r²SCAN run on CrY (space group Pbcm, orthorhombic) finished: calculated density = 4.97 g/cc, E_hull (compound itself excluded from the hull) = 54 meV per atom, atomization energy per atom = 3.75 eV atom⁻¹, N(EF) = 0.55 per eV per atom
r²SCAN+rVV10 run on LiAl(CO3)2·10H2O (space group P-1) finished: calculated density = 1.83 g/cc, E_hull (compound itself excluded from the hull) = 23 meV per atom, atomization energy per atom = 4.14 eV atom⁻¹
r²SCAN run on F6ScY (space group Pmn21, orthorhombic) finished: calculated density = 4.51 g/cc, E_hull (compound itself excluded from the hull) = 23 meV per atom, atomization energy per atom = 6.03 eV atom⁻¹
r²SCAN run on CMoRe (space group P63mc, hexagonal) finished: calculated density = 13.68 g/cc, atomization energy per atom = 6.92 eV atom⁻¹, N(EF) = 0.735 per eV per atom
r²SCAN+rVV10 run on Ag3O3Sb (space group P-62m, hexagonal) finished: calculated density = 7.73 g/cc, E_hull (compound itself excluded from the hull) = 58 meV per atom, atomization energy per atom = 3.77 eV atom⁻¹, N(EF) = 0.12 per eV per atom
r²SCAN run on RhS4ScSr (space group R3m, rhombohedral) finished: calculated density = 4.09 g/cc, E_hull (compound itself excluded from the hull) = 200 meV per atom, atomization energy per atom = 4.83 eV atom⁻¹
r²SCAN run on GaSi2V (space group Immm, orthorhombic) finished: calculated density = 5.38 g/cc, E_hull (compound itself excluded from the hull) = 391 meV per atom, atomization energy per atom = 4.17 eV atom⁻¹, N(EF) = 0.50 per eV per atom
r²SCAN+U+rVV10 run on Bi2CoGaO6 (space group P21/c, monoclinic), treated as non-magnetic finished: calculated density = 9.57 g/cc
r²SCAN run on Ba2Mg3O5 (space group Immm, orthorhombic) finished: calculated density = 5.09 g/cc, E_hull (compound itself excluded from the hull) = 149 meV per atom, atomization energy per atom = 5.08 eV atom⁻¹
r²SCAN+U run on AlCrO4Zn (space group Imma, orthorhombic) finished: calculated density = 5.01 g/cc, E_hull (compound itself excluded from the hull) = 2 meV per atom
r²SCAN run on α-Mg2O7P2 finished: calculated density = 3.09 g/cc, E_hull (compound itself excluded from the hull) = -24 meV per atom, atomization energy per atom = 5.51 eV atom⁻¹; vs measured: density = 3.06 g/cm³ (monoclinic)
r²SCAN run on Sn2TiW (space group P-1, triclinic) finished: calculated density = 9.56 g/cc, N(EF) = 0.57 per eV per atom